Calculated properties

Within r2SCAN+rVV10, one Ni atom on free-standing pristine monolayer 1T-PtS2 (where it lands) (remark: this method missed its lab check) is found to have a perpendicular distance from the mid-plane of the sheet of 2.40 Å.

one Ga atom on free-standing pristine monolayer 1H-MoSe2 (at the transition state for passing through) was studied in r2SCAN+rVV10, where its perpendicular distance from the mid-plane of the sheet equals 0.78 Å, its Ga Bader charge equals 0.62 e, its Ga magnetic moment (Hirshfeld) equals 0.06 Bohr magnetons, its spin moment of the whole cell (N↑ − N↓) equals 1 Bohr magnetons, its distance of closest approach between Ga and Se atoms equals 2.27 Å and its distance of closest approach between Ga and Mo atoms equals 2.47 Å.

one Ne atom on free-standing monolayer h-BN with a four-atom hole (one N and its three neighbours) whose 6 rim atoms each carry one H (physically adsorbed) was studied in r2SCAN+rVV10, where its perpendicular distance to the sheet mid-plane equals 2.11 Å, its in-plane offset d∥ relative to the defect center equals 1.03 Å, its Bader charge q on the Ne atom equals -0.01 e, its shortest distance between the guest Ne and the H atoms of the sheet equals 2.45 Å, its largest atomic shift in the 2D host lattice equals 0.03 Å and its magnetic moment from the integrated net spin density equals 0.00 Bohr magnetons.

Within r2SCAN+rVV10, isolated Mo atom on substrate-free 1T-PtS2 single layer with a cross-layer S vacancy pair on nearest-neighbour top and bottom sites (at its adsorption site) (remark: this method missed its lab check) is found to have a perpendicular distance from the mid-plane of the sheet of 1.63 Å.

Within r2SCAN+rVV10, one V atom on an ideal, vacancy-free InSe ML membrane (freestanding) (at the first-order saddle point of the penetration path) (remark: the highest hop lies on one face, not in the crossing) is found to have a perpendicular distance from the mid-plane of the sheet of 4.30 Å, a V Bader charge of 0.74 e, a distance of closest approach between V and Se atoms of 2.55 Å and a deformation energy of the sheet of 0.16 eV.

single tin atom on free-standing graphene with a triple vacancy (at the first-order saddle point of the penetration path) was studied in r2SCAN+rVV10, where its perpendicular distance from the mid-plane of the sheet equals 0.01 Å, its Sn Bader charge equals 1.62 e, its Sn magnetic moment (Hirshfeld) equals 0.00 Bohr magnetons, its spin moment of the whole cell (N↑ − N↓) equals 0 Bohr magnetons, its distance of closest approach between Sn and C atoms equals 2.03 Å and its deformation energy of the sheet equals 3.48 eV.

Within r2SCAN+rVV10, one Ga atom on suspended graphene with a hexa-vacancy comprising one hexagonal ring (at its adsorption site) (remark: this method missed its lab check) is found to have a perpendicular distance from the mid-plane of the sheet of 0.00 Å.

Within r2SCAN+rVV10, one Ru atom on free-standing pristine monolayer 1T-HfSe2 (at the transition state for passing through) is found to have a perpendicular distance from the mid-plane of the sheet of 0.51 Å, a Ru Bader charge of -0.26 e, a Ru magnetic moment (Hirshfeld) of 0.00 Bohr magnetons, a spin moment of the whole cell (N↑ − N↓) of 0 Bohr magnetons, a distance of closest approach between Ru and Se atoms of 2.39 Å and a distance of closest approach between Ru and Hf atoms of 2.49 Å.

Within r2SCAN+rVV10, isolated Ag atom on substrate-free 1T-ZrS2 single layer with a cross-layer S vacancy pair on nearest-neighbour top and bottom sites (at its adsorption site) (remark: this method missed its lab check) is found to have a perpendicular distance from the mid-plane of the sheet of 1.72 Å.

Re (single atom) / free-standing pristine 1L 1T-TiS2 (at the first-order saddle point of the penetration path) was studied in r2SCAN+rVV10, where its perpendicular distance from the mid-plane of the sheet equals 0.28 Å, its Re Bader charge equals 0.71 e, its Re magnetic moment (Hirshfeld) equals 0.03 Bohr magnetons, its spin moment of the whole cell (N↑ − N↓) equals 1 Bohr magnetons, its distance of closest approach between Re and S atoms equals 2.29 Å and its distance of closest approach between Re and Ti atoms equals 2.55 Å.

Cd (single atom) / free-standing pristine 1L 1T-PtSe2 (at the first-order saddle point of the penetration path) was studied in r2SCAN+rVV10, where its perpendicular distance from the mid-plane of the sheet equals 1.54 Å, its Cd Bader charge equals 0.68 e, its Cd magnetic moment (Hirshfeld) equals 0.01 Bohr magnetons, its spin moment of the whole cell (N↑ − N↓) equals 2 Bohr magnetons, its distance of closest approach between Cd and Se atoms equals 2.56 Å and its distance of closest approach between Cd and Pt atoms equals 2.68 Å.

one Hf atom on free-standing pristine monolayer h-BN (at the transition state for passing through) was studied in r2SCAN+rVV10, where its perpendicular distance from the mid-plane of the sheet equals 1.29 Å, its Hf Bader charge equals 1.87 e, its Hf magnetic moment (Hirshfeld) equals 0.79 Bohr magnetons, its spin moment of the whole cell (N↑ − N↓) equals 2 Bohr magnetons, its distance of closest approach between Hf and N atoms equals 1.99 Å and its distance of closest approach between Hf and B atoms equals 2.28 Å.

Within r2SCAN+rVV10, one Co atom on free-standing graphene with a single C vacancy (where it lands) (remark: this method missed its lab check) is found to have a perpendicular distance from the mid-plane of the sheet of 1.05 Å.

lone Sb adatom on a suspended 1H-MoS2 sheet, one layer thick, where the three S columns around one ring are vacant (at its adsorption site) was studied in r2SCAN+rVV10 (remark: this method missed its lab check), where its perpendicular distance from the mid-plane of the sheet equals 2.11 Å.

Within r2SCAN+rVV10, Ca adatom on pristine freestanding monolayer h-BN (at its adsorption site) (remark: this method missed its lab check) is found to have a perpendicular distance from the mid-plane of the sheet of 3.52 Å.

Cd on free-standing graphene with a quadruple vacancy formed by removing one C and its three nearest neighbours (at its adsorption site) was studied in r2SCAN+rVV10 (remark: this method missed its lab check), where its perpendicular distance from the mid-plane of the sheet equals 2.95 Å.

single-atom Pt on a suspended graphene monolayer with a 21.8° misorientation tilt grain boundary built from pentagons and heptagons (at the first-order saddle point of the penetration path) was studied in r2SCAN+rVV10, where its perpendicular distance from the mid-plane of the sheet equals 0.15 Å, its Pt Bader charge equals 0.55 e, its distance of closest approach between Pt and C atoms equals 1.93 Å and its deformation energy of the sheet equals 11.89 eV.

Ir (single atom) / free-standing pristine 1L 1T-ZrS2 (at the first-order saddle point of the penetration path) was studied in r2SCAN+rVV10, where its perpendicular distance from the mid-plane of the sheet equals 0.17 Å, its Ir Bader charge equals -0.21 e, its Ir magnetic moment (Hirshfeld) equals 0.24 Bohr magnetons, its spin moment of the whole cell (N↑ − N↓) equals 1 Bohr magnetons, its distance of closest approach between Ir and S atoms equals 2.37 Å and its distance of closest approach between Ir and Zr atoms equals 2.53 Å.

single Pd atom on free-standing monolayer 1H-MoS2 with a single Mo vacancy (at the first-order saddle point of the penetration path) was studied in r2SCAN+rVV10, where its perpendicular distance from the mid-plane of the sheet equals 0.42 Å, its Pd Bader charge equals 0.33 e, its Pd magnetic moment (Hirshfeld) equals 0.00 Bohr magnetons, its spin moment of the whole cell (N↑ − N↓) equals 0 Bohr magnetons, its distance of closest approach between Pd and S atoms equals 2.27 Å and its distance of closest approach between Pd and Mo atoms equals 3.10 Å.

single Cs atom on defective monolayer h-BN (free-standing, single B vacancy) (at the first-order saddle point of the penetration path) was studied in r2SCAN+rVV10, where its perpendicular distance from the mid-plane of the sheet equals 0.21 Å, its Cs Bader charge equals 0.89 e, its Cs magnetic moment (Hirshfeld) equals 0.20 Bohr magnetons, its spin moment of the whole cell (N↑ − N↓) equals 2 Bohr magnetons, its distance of closest approach between Cs and N atoms equals 2.46 Å and its distance of closest approach between Cs and B atoms equals 2.74 Å.

an Cu adatom on suspended graphene with a double vacancy in which 4 of the edge carbons are substituted by O (at the first-order saddle point of the penetration path) was studied in r2SCAN+rVV10, where its perpendicular distance from the mid-plane of the sheet equals 2.15 Å, its Cu Bader charge equals 0.09 e, its Cu magnetic moment (Hirshfeld) equals 0.85 Bohr magnetons, its spin moment of the whole cell (N↑ − N↓) equals 1 Bohr magnetons, its distance of closest approach between Cu and O atoms equals 2.27 Å and its distance of closest approach between Cu and C atoms equals 2.56 Å.

one Fe atom on free-standing monolayer 1H-MoS2 with Nb in place of one Mo (at the transition state for passing through) was studied in r2SCAN+rVV10 (remark: the path crosses beside the opening), where its perpendicular distance from the mid-plane of the sheet equals 0.64 Å, its Fe Bader charge equals 0.63 e, its Fe magnetic moment (Hirshfeld) equals 2.35 Bohr magnetons, its spin moment of the whole cell (N↑ − N↓) equals 3 Bohr magnetons, its distance of closest approach between Fe and S atoms equals 2.19 Å and its distance of closest approach between Fe and Mo atoms equals 2.27 Å.

one Se atom on free-standing pristine monolayer h-BN (at the transition state for passing through) was studied in r2SCAN+rVV10 (remark: bonds of the sheet break open), where its perpendicular distance to the sheet mid-plane equals 0.24 Å, its Bader charge q on the Se atom equals -0.20 e, its magnetic moment in the PAW sphere of Se equals 0.00 μB, its shortest distance between the guest Se and the N atoms of the sheet equals 1.86 Å, its shortest distance between the guest Se and the B atoms of the sheet equals 1.93 Å and its largest atomic shift in the 2D host lattice equals 2.59 Å.

Within r2SCAN+rVV10, Mn adatom on free-standing 1L 1H-WS2 with a WS6 nanopore (one W and all six S bonded to it absent) (at its adsorption site) (remark: this method missed its lab check) is found to have a perpendicular distance from the mid-plane of the sheet of 0.00 Å.

one Zr atom adsorbed on free-standing monolayer h-BN with a six-atom (one-ring) hole whose 6 rim atoms are each capped by one H (at its adsorption site) was studied in r2SCAN+rVV10 (remark: this method missed its lab check), where its perpendicular distance from the mid-plane of the sheet equals 0.33 Å.

Within r2SCAN+rVV10, one Sn atom on free-standing pristine monolayer h-BN (where it lands) (remark: this method missed its lab check) is found to have a perpendicular distance from the mid-plane of the sheet of 2.72 Å.

Within r2SCAN+rVV10, single Rh atom on free-standing monolayer 1H-MoTe2 with a single Mo vacancy (at its adsorption site) (remark: this method missed its lab check) is found to have a perpendicular distance from the mid-plane of the sheet of 2.60 Å.

Within r2SCAN+rVV10, one W atom adsorbed on free-standing monolayer h-BN with a six-atom (one-ring) hole whose 6 rim atoms are each capped by one H (at its adsorption site) (remark: this method missed its lab check) is found to have a perpendicular distance from the mid-plane of the sheet of 2.23 Å.

Within r2SCAN+rVV10, one Rh atom on free-standing pristine monolayer 1T-PtSe2 (at its deepest site) is found to have a perpendicular distance from the mid-plane of the sheet of 0.46 Å, a Rh Bader charge of 0.33 e, a Rh magnetic moment (Hirshfeld) of 0.05 Bohr magnetons, a spin moment of the whole cell (N↑ − N↓) of 1 Bohr magnetons, a distance of closest approach between Rh and Se atoms of 2.35 Å and a distance of closest approach between Rh and Pt atoms of 2.54 Å.

Within r2SCAN+rVV10, one Ag atom on free-standing pristine monolayer 1T-HfSe2 (where it lands) (remark: this method missed its lab check) is found to have a perpendicular distance from the mid-plane of the sheet of 2.99 Å.

Within rev-vdW-DF2, one platinum atom on an unsupported 1H-TaS2 monolayer with a pair of sulfur vacancies stacked directly above one another in the two faces (at the first-order saddle point of the penetration path) is found to have a perpendicular distance from the mid-plane of the sheet of 0.00 Å, a Pt Bader charge of -0.95 e, a Pt magnetic moment (Hirshfeld) of 0.00 Bohr magnetons, a spin moment of the whole cell (N↑ − N↓) of 0 Bohr magnetons, a distance of closest approach between Pt and Ta atoms of 2.44 Å and a deformation energy of the sheet of 1.01 eV.

Within r2SCAN+rVV10, one Ni atom on free-standing single-layer h-BN with one missing B atom, under 6% biaxial tensile strain (at the first-order saddle point of the penetration path) (remark: the top is a crossing of two electronic states) is found to have a perpendicular distance from the mid-plane of the sheet of 0.38 Å, a Ni Bader charge of 1.10 e, a Ni magnetic moment (Hirshfeld) of 0.74 Bohr magnetons, a spin moment of the whole cell (N↑ − N↓) of 1 Bohr magnetons, a distance of closest approach between Ni and N atoms of 1.81 Å and a deformation energy of the sheet of 0.46 eV.